Simulation summary

According to OFR2, Ge substituting for Ga (site 1 of 4) in In4Ga4PSb7 in Pm (1 in 8) (remark: doubtful: it includes the strain energy of another functional's geometry) has a ΔE_sub of 1.0 eV.